Computed values

GGA-PBEsol predicts that the Co_Mg defect in ilmenite-type magnesium metagermanate (space group R-3, no. 148) (site fraction 1/8) has a substitution energy of 4.77 eV.
MACE-MPA-0 (machine-learned potential) gives Al substituting for Pb (site 4 of 4) in Pb7STe6 (space group P-1) (1 in 14) a substitution energy of -0.03 eV.
HSE gives the As_O defect (site 1 of 2) in ramsdellite-type titanium(IV) oxide (site fraction 1/16) (remark: doubtful: it includes the strain energy of another functional's geometry) a substitution energy of 7.18 eV.
r²SCAN+rVV10 predicts that Cu substituting for Co in Zr5CoPb3 (space group P63/mcm) (1 in 4) has a substitution energy of -0.08 eV.
HSE gives the Cd_In defect (6-fold site) in In3S4 (space group I41/amd, no. 141) (site fraction 1/12) (remark: doubtful: it includes the strain energy of another functional's geometry) a substitution energy of -0.95 eV.
HSE06+D3(BJ) gives the Pt_Ta defect (site 1 of 3) in 4H(a)-tantalum(IV) selenide (site fraction 1/16) (remark: doubtful: the cells may differ in a second way, such as a distortion that only some of them made, so their differences needn't come from the stated change) a substitution energy of 1.59 eV.
SevenNet-l3i5 (machine-learned potential) gives the B_C defect in Y2CN2O2 (space group P63/mmc, no. 194) (site fraction 1/6) a substitution energy of 0.22 eV.
SOGGA predicts that the Ga_Ir defect in A15 Mo3Ir (site fraction 1/8) has a substitution energy of -0.42 eV.
HSE predicts that the Ni_Ga defect in In3Ga2P2Sb3 (space group C2, no. 5) (site fraction 1/6) has a substitution energy of 1.71 eV.
SevenNet-l3i5 (machine-learned potential) predicts that the Sc_Sn defect in stannite copper cadmium tin selenide (site fraction 1/4) has a substitution energy of -2.26 eV.
LDA gives the Bi_As defect (site 6 of 7) in Ga5Al3PAs7 (space group P1, no. 1) (site fraction 1/14) (remark: doubtful: it includes the strain energy of another functional's geometry) a substitution energy of 1.39 eV.
GGA-PBEsol predicts that the In_Sn defect in L21 NbNi2Sn (site fraction 1/8) (remark: doubtful) has a substitution energy of -0.05 eV.
r²SCAN+rVV10 predicts that the Al_Ni defect (site 5 of 5) in Mn4Fe3Ni5 (space group Cm, no. 8) (site fraction 1/15) (remark: not the ground state; doubtful: it includes the strain energy of another functional's geometry) has a substitution energy of -0.32 eV.
PET-OMat-S (machine-learned potential) predicts that the Cu_Au defect in BaAgAuS2 (space group C2/m, no. 12) (site fraction 1/6) has a substitution energy of -0.12 eV.
r²SCAN predicts that the Rh_Ni defect in nickel (Ni) (site fraction 1/27) has a substitution energy of 0.09 eV.
HSE gives N substituting for O (site 2 of 3) in BaSrRhO3 (space group C2/m) (1 in 18) (remark: doubtful: it includes the strain energy of another functional's geometry) a substitution energy of 4.50 eV.
r²SCAN gives the Sb_P defect (4-fold site) in molybdenum diphosphide (MoP2) (space group Cmc21, no. 36) (site fraction 1/24) a substitution energy of 1.64 eV.
GGA-PBEsol predicts that W substituting for Mo (site 2 of 4) in TaMo7 (space group R-3m) (1 in 28) has a substitution energy of 0.02 eV.
LDA gives S substituting for Te in Y8GeTe3Se3 (space group R-3m) (1 in 6) (remark: doubtful: it includes the strain energy of another functional's geometry) a substitution energy of -1.51 eV.
HSE predicts that the Cl_Br defect (next to 3 Na and 3 Sn) in a sheet of sodium tin tribromide (NaSnBr3) (site fraction 1/12) has a substitution energy of -0.23 eV.
GGA-PBEsol predicts that Fe substituting for V in rutile VO2 (space group P42/mnm) (1 in 8) (remark: doubtful) has a substitution energy of 2.91 eV.
GGA-PBEsol predicts that Sr substituting for Ba (5-fold site) in Ba2YO3F (space group P4/nmm) (1 in 8) has a substitution energy of 0.09 eV.
HSE gives the Se_Te defect (4-fold site) in ZrTiTe3 (space group P-1, no. 2) (site fraction 1/18) a substitution energy of -0.68 eV.
GGA-PBEsol predicts that the Co_Ni defect in VNi (space group P4/nmm, no. 129) (site fraction 1/16) has a substitution energy of 0.07 eV.